When ZnSc2SnO6 (R3) (lattice parameters set to ZnIn2SnO6 values) is calculated with HSE06+BSE, the reflectance at 589 nm is 13.09 %. We ran PBEsol on Cu3AsS4 (Fmm2) (remark: doubtful: it relaxed to a cell whose proportions differ from the given one's by over 8%) and found that its reflectance at 589 nm is 32.15 %, its refractive index at 589 nm is 3.242, its extinction coefficient at 589 nm is 1.057, its refractive index at 193 nm is 2.592 and its extinction coefficient at 193 nm is 1.678. Experiment gives Cu3AsS4 (enargite, Pmn21) a refractive index of 3.12 (greatest principal value). We ran HSE06+BSE on YLuH2O2S2 (Pm) (+1.2% biaxial strain in the (001) plane) and found that its reflectance at 589 nm is 15.76 % and its refractive index at 589 nm is 2.317. When V7Ru (I4/mmm) is calculated with r2SCAN, the reflectance at 589 nm is 61.61 %, the refractive index at 589 nm is 3.662, the extinction coefficient at 589 nm is 4.053, the refractive index at 193 nm is 0.709 and the extinction coefficient at 193 nm is 2.463. When Ta3Ti5 (R32) is calculated with PBEsol, the reflectance at 589 nm is 62.05 %, the refractive index at 589 nm is 3.096, the extinction coefficient at 589 nm is 3.981, the refractive index at 193 nm is 0.938 and the extinction coefficient at 193 nm is 2.452. We ran PBEsol on Pd9InSn2 (P4/mmm) and found that its reflectance at 589 nm is 69.76 %, its refractive index at 589 nm is 2.863, its extinction coefficient at 589 nm is 4.790 and its extinction coefficient at 193 nm is 1.655. We ran r2SCAN on MgTiCdGa (Pmmm) (-1.5% (010) biaxial strain) and found that its reflectance at 589 nm is 48.14 %, its refractive index at 589 nm is 3.306, its extinction coefficient at 589 nm is 2.638, its refractive index at 193 nm is 0.778 and its extinction coefficient at 193 nm is 2.580. We ran r2SCAN on BiTaSe4 (Pnna) and found that its reflectance at 589 nm is 50.62 %, its refractive index at 589 nm is 3.708, its extinction coefficient at 589 nm is 2.805, its refractive index at 193 nm is 1.407 and its extinction coefficient at 193 nm is 1.724. When BaYPdNiO5 (P4mm) (lattice parameters set to BaYCuNiO5 values) is calculated with r2SCAN, the reflectance at 589 nm is 38.42 %, the refractive index at 589 nm is 1.823, the extinction coefficient at 589 nm is 1.968, the refractive index at 193 nm is 2.050 and the extinction coefficient at 193 nm is 0.661. We ran r2SCAN on MgTaRu2 (P4/mmm) and found that its reflectance at 589 nm is 50.01 %, its refractive index at 589 nm is 4.403, its extinction coefficient at 589 nm is 2.458, its refractive index at 193 nm is 1.324 and its extinction coefficient at 193 nm is 2.688. We ran rev-vdW-DF2 on MoSn2S2Se4 (P3m1) (at 3 GPa) and found that its reflectance at 589 nm is 41.96 %, its refractive index at 589 nm is 4.122, its extinction coefficient at 589 nm is 1.474, its refractive index at 193 nm is 1.589 and its extinction coefficient at 193 nm is 2.397. When Cu2SnP2 (I-42d) is calculated with r2SCAN, the reflectance at 589 nm is 47.83 %, the refractive index at 589 nm is 4.899, the extinction coefficient at 589 nm is 1.663, the refractive index at 193 nm is 1.547 and the extinction coefficient at 193 nm is 2.249. When ordered Mg0.25Zn0.75Pt (I4/mmm) is calculated with PBEsol, the reflectance at 589 nm is 56.62 %, the refractive index at 589 nm is 2.356, the extinction coefficient at 589 nm is 3.235, the refractive index at 193 nm is 1.562 and the extinction coefficient at 193 nm is 1.859. When Ru2RhNi2Ga5 (R-3m) (-0.5% axial strain in the [0001] direction) is calculated with r2SCAN, the reflectance at 589 nm is 48.77 %, the refractive index at 589 nm is 2.652, the extinction coefficient at 589 nm is 2.714, the refractive index at 193 nm is 2.446 and the extinction coefficient at 193 nm is 2.221. We ran PBEsol on MgMnCu4Al2 (P4/mmm) (lattice parameters set to MgMnCu4Zn2 values) and found that its reflectance at 589 nm is 55.55 %, its refractive index at 589 nm is 2.442, its extinction coefficient at 589 nm is 3.182, its refractive index at 193 nm is 0.981 and its extinction coefficient at 193 nm is 2.062. We ran PBEsol on SrMgSn2Se4 (Cmmm) (-1.5% biaxial strain in the (100) plane) and found that its reflectance at 589 nm is 50.94 %, its refractive index at 589 nm is 3.382, its extinction coefficient at 589 nm is 2.894, its refractive index at 193 nm is 1.524 and its extinction coefficient at 193 nm is 2.029. When Ru2PO5 (I4_1/amd) is calculated with r2SCAN (remark: doubtful), the reflectance at 589 nm is 23.67 % and the refractive index at 589 nm is 2.702. We ran PBEsol on ZnBi2O6 (Pnnm) and found that its reflectance at 589 nm is 24.94 %, its extinction coefficient at 589 nm is 1.052, its refractive index at 193 nm is 2.234 and its extinction coefficient at 193 nm is 1.068. When HfNbSi2C4 (P3m1) is calculated with r2SCAN, the reflectance at 589 nm is 28.01 %, the refractive index at 589 nm is 2.932, the extinction coefficient at 589 nm is 0.910, the refractive index at 193 nm is 2.804 and the extinction coefficient at 193 nm is 2.130. When Cr4NiGaC2 (P-6m2) is calculated with PBEsol, the reflectance at 589 nm is 59.57 %, the refractive index at 589 nm is 3.363, the refractive index at 193 nm is 1.648 and the extinction coefficient at 193 nm is 2.872. We ran TPSS on Ag5GaAs (P4/mmm) and found that its reflectance at 589 nm is 59.58 %, its refractive index at 589 nm is 1.821, its extinction coefficient at 589 nm is 3.172, its refractive index at 193 nm is 1.032 and its extinction coefficient at 193 nm is 1.585. When AuAg2SnBi (P3m1) (lattice parameters set to AuIn2SnBi values) is calculated with r2SCAN, the reflectance at 589 nm is 75.00 %, the refractive index at 589 nm is 1.594, the extinction coefficient at 589 nm is 4.333, the refractive index at 193 nm is 0.698 and the extinction coefficient at 193 nm is 1.485. When Pt5Al6 (Immm) (lattice parameters set to Ni5Al6 values) is calculated with PBEsol, the reflectance at 589 nm is 52.81 %, the refractive index at 589 nm is 2.287, the extinction coefficient at 589 nm is 2.930, the refractive index at 193 nm is 2.035 and the extinction coefficient at 193 nm is 1.523. When ditin trisulfide (C2/m) is calculated with r2SCAN, the reflectance at 589 nm is 22.18 %, the refractive index at 589 nm is 2.628, the extinction coefficient at 589 nm is 0.589, the refractive index at 193 nm is 1.635 and the extinction coefficient at 193 nm is 2.160. When TiMoTaC3 (C2) is calculated with TPSS, the reflectance at 589 nm is 40.94 %, the refractive index at 589 nm is 2.791, the extinction coefficient at 589 nm is 2.128, the refractive index at 193 nm is 1.927 and the extinction coefficient at 193 nm is 2.424. We ran v2-sregTM on LaPt4Si (Cmmm) and found that its reflectance at 589 nm is 60.72 %, its refractive index at 589 nm is 2.687, its extinction coefficient at 589 nm is 3.710, its refractive index at 193 nm is 1.803 and its extinction coefficient at 193 nm is 1.661. We ran evGW@r²SCAN on H4Pb2CuO4I2 (P4mm) and found that its reflectance at 589 nm is 8.739 %, its refractive index at 589 nm is 1.839, its extinction coefficient at 589 nm is 0.000, its refractive index at 193 nm is 2.213 and its extinction coefficient at 193 nm is 0.059. When PdNi2B (Cmcm) (+1% biaxial strain in the (001) plane) is calculated with PBEsol, the reflectance at 589 nm is 63.72 %, the refractive index at 589 nm is 2.167, the extinction coefficient at 589 nm is 3.723, the refractive index at 193 nm is 1.518 and the extinction coefficient at 193 nm is 1.786. When ThRhAs (P4/nmm) is calculated with PBEsol, the reflectance at 589 nm is 59.19 %, the refractive index at 589 nm is 2.869, the extinction coefficient at 589 nm is 3.626, the refractive index at 193 nm is 1.295 and the extinction coefficient at 193 nm is 2.305. When HCl (Fm-3m) (at 1.5 GPa) is calculated with r²SCAN-L, the reflectance at 589 nm is 38.24 %, the refractive index at 589 nm is 3.743, the extinction coefficient at 589 nm is 1.322, the refractive index at 193 nm is 0.090 and the extinction coefficient at 193 nm is 1.017. When RhSeSO8 (Cm) (under 8 GPa) is calculated with rev-vdW-DF2, the reflectance at 589 nm is 17.24 %, the refractive index at 589 nm is 2.389, the extinction coefficient at 589 nm is 0.248, the refractive index at 193 nm is 1.699 and the extinction coefficient at 193 nm is 0.984. We ran PBEsol on Y3PdZn2 (P4/mmm) and found that its reflectance at 589 nm is 53.90 %, its refractive index at 589 nm is 2.196, its extinction coefficient at 589 nm is 2.973, its refractive index at 193 nm is 1.208 and its extinction coefficient at 193 nm is 2.067.